formula & space group & method & remark & result \\
\hline
AlCu$_2$BSe$_4$ & Ama2 & PBEsol & doubtful: the gap is so narrow that the bands may be crossed or inverted & theoretical minimum vertical band gap 0.093 eV \\
Al$_2$CaSb & P4/mmm & rev-vdW-DF2 & - & V/N 22.6 Å3/atom \\